reaction [Ru(H2O)6]³⁺ + H2P2O7²⁻ ⇌ [Ru(H2P2O7)(H2O)5]⁺ + H2O in aqueous solution, ligand, in any protonation state: pyrophosphate; LC-ωPBE-D3(BJ)/SMD//B3LYP-D4 with no outer waters (remark: the same calculation in ωB97M-V/SMD missed its lab check; the method's mean absolute error on like measurements is 8.8 log units); lg K for complex formation at 25 °C: 20.4
the gas-phase ligand exchange ZrF4 + Al(C2H5)3 → Zr(C2H5)F3 + Al(C2H5)2F; ωB97X-D3(BJ); S(products) − S(reactants) at 298 K and 1 bar: 35.2 J/(mol K); ZPE contribution to the enthalpy of reaction: -0.9 kJ/mol
gaseous FeH2(CO)2, name: dicarbonyldihydridoiron; ωB97X-D3(BJ); Fe(center)–H(ligand) distance: 1.583 Å; Fe(center)–C(ligand) distance: 1.837 Å; angle subtended at Fe by two C atoms: 180 °; θ(C–Fe–H): 90 °; angle subtended at Fe by two H atoms: 180 °
cyclo[C(CH2CH3)CH2CH2CHCH] adsorbed on Ru(10-11); rev-vdW-DF2 (remark: this method missed its lab check); reaction energy of formation from gaseous CH4 and gaseous H2: 4.16 eV
c-elemental silicon, substitutional Ti atom (TiSi), neutral, 1e20 defects/cm³; r2SCAN + T-matrix and Boltzmann transport (remark: this method missed its lab check); lattice thermal conductivity suppression (1 − κ_L/κ_L,0) at room temperature: 54 %; increase in thermal resistivity at room temperature: 7.1 m K/kW
AlHI adsorbed on the Al/Rh-terminated RhAl(110) surface; rev-vdW-DF2 (remark: a bond is so stretched that an adsorbate may be little more than its pieces); net charge of the adsorbed species by Bader analysis: 0.79 e; work function change upon adsorption at one adsorbate per 1.01 nm²: 0.09 eV; top harmonic vibrational frequency of the adsorbed species: 1748 1/cm
He–V pair (neutral atoms, isolated), lowest electronic state found, head-on collision, by centre-of-mass energy; scalar-relativistic CCSD(T) (remark: not checked against measurements); r_min at 1000 eV: 0.2132 Å; r_min at 3000 eV: 0.1108 Å
Se–Pt pair (neutral atoms, isolated), lowest electronic state found, classical scattering by the repulsive part of the potential, by centre-of-mass energy; scalar-relativistic MP2 (remark: not checked against measurements); momentum-transfer cross section at 100 eV: 4.74 Å²; momentum-transfer cross section at 300 eV: 3.17 Å²; momentum-transfer cross section at 1000 eV: 1.81 Å²; momentum-transfer cross section at 3000 eV: 0.999 Å²
interstitial C at the coincidence interface of tetragonal MoSi2(110) with Ru(0001), one solute atom per 1.24 nm², matched at 7:19 surface cells, rotated by 4.2°, Ru strained by 1.6% and 1.3%; r2SCAN meta-GGA (remark: not checked against measurements; an idealized interface, with no sites tried inside the Ru); lowest segregation energy relative to an interstitial site in bulk MoSi2 (negative = favored): -3.63 eV
baddeleyite-type hafnium(IV) oxide, Au interstitial (Au_i), charge 0, spin 1/2, about C1 symmetry; r2SCAN on HSE06 geometries (remark: this charge is never the stable one); total spin population on the Au atoms: 0.28 electrons; total spin population on the Hf atoms: 0.17 electrons; total spin population on the O atoms: 0.55 electrons
AlH3 adsorbed on the Al/Sc-terminated Al3Sc(111) surface; detailed balance with unit sticking on RPBE//rev-vdW-DF2 (remark: the same calculation in rev-vdW-DF2 missed its lab check on binding energies; some starts fell apart, so it may be short-lived); base-10 logarithm of the desorption rate constant in s⁻¹ at 200 °C: 1.4; base-10 logarithm of the desorption rate constant in s⁻¹ at 300 °C: 3.9; base-10 logarithm of the desorption rate constant in s⁻¹ at 400 °C: 5.7
bare alpha-Al2O3 (0001), Cl atom (in Cl5Si2; bonded to Si, and to Al of the surface; Cl-Si 2.39 Å, Cl-surface Al 2.39 Å) of reacted Si2Cl6 (split into Cl5Si2 (on Al and O) and Cl (on Al)), coverage 0.73 per nm²; r2SCAN ΔSCF on r2SCAN+rVV10 geometries (remark: its lab check passed, but had no case like this; other products may be lower); Cl 2p3/2 core-electron binding energy (CEBE) from the adsorbate-free substrate's vacuum level on a scale anchored to one measured line: 203.79 eV